Calculated properties

| Compound | Case | Functional | Remark | Result |
|---|---|---|---|---|
| a free-standing (001) film of 6 cation layers cut from polar orthorhombic (Pca21) Hf0.5Zr0.5O2 | polar axis c, Hf and Zr in alternate planes, with 2 × (OH⁻ added on the positive face and H⁺ added on the negative face) per 26 Å² cell, faces named by its polarization as cut | r²SCAN+rVV10 | not checked against measurements; the film left that phase as it relaxed, and what it became depends on the search | mean bond length of O bound to 2 cations (at the polarization's negative face) 1.99 Å; mean Bader charge of O bound to 2 cations (at the polarization's negative face) -1.24 e; mean bond length of O bound to 3 cations (at the polarization's negative face) 2.12 Å; mean Bader charge of O bound to 3 cations (at the polarization's negative face) -1.32 e; mean bond length of OH bound to 2 cations (at the polarization's negative face) 2.17 Å; mean Bader charge of OH bound to 2 cations (at the polarization's negative face) -0.68 e |
| substrate-free HfO2 film 8 cation layers thick, cut parallel to the (110) plane of the tetragonal P42/nmc crystal | 3.6 × 3.6 × 5.2 Å cell setting, bare surfaces, lateral lattice parameters relaxed, areas from the unrelaxed slab | r²SCAN+rVV10 | not checked against measurements | mean bond length of O bound to 2 cations (at the surface) 2.02 Å; mean Bader charge of O bound to 2 cations (at the surface) -1.26 e; mean bond length of O bound to 3 cations (at the surface) 2.10 Å; mean Bader charge of O bound to 3 cations (at the surface) -1.32 e; mean bond length of O bound to 4 cations (at the surface) 2.23 Å; mean Bader charge of O bound to 4 cations (at the surface) -1.33 e |
| a free-standing (100) film of 6 cation layers cut from non-polar orthorhombic (Pbcn) ZrO2 | indexed on a 5.0 × 5.6 × 5.2 Å cell, bare | r²SCAN+rVV10 | not checked against measurements; the Pbcn crystal isn't quite a minimum; it may have no barrier to the lower form; only metastable | mean bond length of O bound to 2 cations (at the face with the lower vacuum level) 1.98 Å; mean Bader charge of O bound to 2 cations (at the face with the lower vacuum level) -1.20 e; mean bond length of O bound to 4 cations (at the face with the lower vacuum level) 2.29 Å; mean Bader charge of O bound to 4 cations (at the face with the lower vacuum level) -1.39 e |